Calculations on rutile-type CoF₂ with r2SCAN+U yield a total magnetic moment per atom of 0.0 μB/atom.
Calculations on KTl₃Co₂Cl₈ (P-3m1) with r2SCAN+U+rVV10 yield a ΔE to next VB (same spin) of 0.00 eV.